Q: What does r²SCAN+rVV10 give for the (001) surface of Na2CdSiSe4 [I-42m] (9.9 Å film)?
A: The electron affinity is 5.59 eV.

Task: estimate the optB86b-vdW result for the (100) surface of Li2HgSiSe4 [I-42m] (14.3 Å film).
Answer: electron affinity 4.33 eV

Task: estimate the MS0 result for the (100) surface of Cs2NiH4 [I4/mmm] (12.2 Å film).
Answer: electron affinity 1.44 eV

Q: What does r²SCAN+rVV10 give for an isolated sheet of ilmenite-type SnTiO3 (2 layers)?
A: The electron affinity is 3.37 eV.

Q: What does HSE06 hybrid DFT give for the (11-20) surface of KClF2 [R-3m] (8.6 Å film)?
A: The electron affinity is 2.30 eV.

Task: estimate the DFT-LDA result for the (010) surface of CdHg3ZnSe5 [Imm2] (8.5 Å film).
Answer: electron affinity 4.72 eV

Q: What does HSE03 give for the (100) surface of HgZn4Te5 [Imm2] (6.5 Å film)?
A: The electron affinity is 3.43 eV.

Q: What does HSE06 hybrid DFT give for the (11-20) surface of Ge4S2SeTe [R3m] (3.9 Å film)?
A: The electron affinity is 3.70 eV.